{"compound": "Lu2Ni3P4", "space_group": "P-4m2", "method": "DFT-r2SCAN", "magnetic moment [μB per atom]": 0.00}
{"compound": "hexagonal B1 Be1 Sc1", "space_group": "P6_3/mmc", "method": "DFT-r2SCAN", "bulk modulus [GPa]": 134}